Computed values

formula  space group  system  method  result
ZrCr2N3  P-3m1  on the lattice of ZrTi2N3  DFT-PBEsol  largest spin moment on one atom 2.205 μB
TiHf2NbO8  Pmmm  +2.4% biaxial strain in the (100) plane, other dimensions held  DFT-PBEsol  largest spin moment on one atom 0.292 μB; mean in-plane stress, positive in tension 10.54 GPa